We ran optB88-vdW on C8H6N2S6 (P2_1/c) and found that its hole eff. mass (directional harmonic avg.) is 1.067 m₀. When Mg2MnAs2O8 (P-1) is calculated with GGA-PBEsol (remark: doubtful), the hole eff. mass (directional harmonic avg.) is 4.496 m₀. We ran AM05 on AuAlSe2 (I-42d) (remark: doubtful: the gap is so narrow that the bands may be inverted) and found that its hole eff. mass (directional harmonic avg.) is 0.117 m₀. We ran TASK on CuNCO (Cm) (+1.2% uniaxial strain along [010]) (remark: doubtful) and found that its hole eff. mass (directional harmonic avg.) is 3.871 m₀. When Mg6SSeTe4 (P3m1) (sheared by +3.38% between the [0001] and [11-20] axes) is calculated with r²SCAN, the hole eff. mass (directional harmonic avg.) is 0.611 m₀, the elastic strain energy is 1.361 meV/atom and the shear stress component is 0.424 GPa. When K4InBrCl4 (Cm) (+1.2% (001) biaxial strain) is calculated with GGA-PBEsol, the hole eff. mass (directional harmonic avg.) is 0.938 m₀, the elastic strain energy is 0.624 meV/atom and the average in-plane stress (σxx + σyy)/2 (tensile > 0) is 0.402 GPa. We ran GGA-PBEsol on MgGeS3 (C2/c) and found that its hole eff. mass (directional harmonic avg.) is 1.187 m₀. When Cs4NaLiB2P4 (Cm) is calculated with GGA-PBEsol, the hole eff. mass (directional harmonic avg.) is 1.273 m₀ and the median optical transition energy is 4.040 eV.